Simulation summary

With r²SCAN, we obtain for Mn7Fe5Ge6 (Amm2, no. 38) a formation energy of -0.1 eV per atom.
Calculations on SiTe2 (P42/nmc, no. 137) with HSE06+D3 yield a formation energy of 0.0 eV per atom.
Calculations on Ag8Al7TcF32 (P-1, no. 2) with r²SCAN yield a formation energy of -2.8 eV per atom.
With vdW-DF3-opt2, we obtain for CsCu2Sb (P4/nmm, no. 129) a formation energy of -0.1 eV per atom.
Calculations on Th4TiN5 (Pmmn, no. 59) with r²SCAN yield a formation energy of -1.7 eV per atom.
Calculations on GdCuHg2Cd12S16 (I-42m, no. 121) with r²SCAN+rVV10 yield a formation energy of -0.8 eV per atom.
Calculations on PaCo4B (P6/mmm, no. 191) with r²SCAN yield a formation energy of -0.3 eV per atom.
Calculations on CsAg2Te2 (P4/nmm) with r²SCAN yield a formation energy of -0.5 eV per atom.
With r²SCAN, we obtain for Ir5Si3 (P63/mmc) a formation energy of -0.5 eV per atom.
Calculations on Sc13Hf15N29 (R3m, no. 160) with r²SCAN+rVV10 yield a formation energy of -2.1 eV per atom.
With r²SCAN, we obtain for Hf2AlN MAX phase (P63/mmc, no. 194) a formation energy of -1.2 eV per atom.
With r²SCAN, we obtain for BiHf8Zr7O32 (Cmm2) a formation energy of -3.6 eV per atom.
Calculations on double perovskite Sr2AlTaO6 (Fm-3m) with MS2 yield a formation energy of -3.2 eV per atom.
Calculations on BiCuOTe (P4/nmm, no. 129) with HSE yield a formation energy of -0.6 eV per atom.
With r²SCAN, we obtain for Fe5ZnB2 (I4/mcm, no. 140) a formation energy of -0.1 eV per atom.
Calculations on GaTaO4 (I41md, no. 109) with PBE0 yield a formation energy of -2.5 eV per atom.
With r²SCAN+rVV10, we obtain for AgAu2TaTe4 (P-42m, no. 111) a formation energy of -0.2 eV per atom.
Calculations on CdPdHf2O7 (Cmcm, no. 63) with r²SCAN+rVV10 yield a formation energy of -2.5 eV per atom.
Calculations on Ba2CaSnTe4 (Pmc21) with HSE yield a formation energy of -1.5 eV per atom.
With r²SCAN, we obtain for Sn4Nb8W5O39 (P4, no. 75) a formation energy of -2.5 eV per atom.
With r²SCAN, we obtain for Ti3Tc2Cd (P4/mmm) a formation energy of -0.4 eV per atom.
With r²SCAN, we obtain for Nb2B (I4/mcm, no. 140) a formation energy of -0.5 eV per atom.
With r²SCAN, we obtain for ScGa2Al (P-3m1, no. 164) a formation energy of -0.5 eV per atom.
Calculations on Mg12Ni23VO36 (Amm2, no. 38) with r²SCAN+U yield a formation energy of -1.9 eV per atom.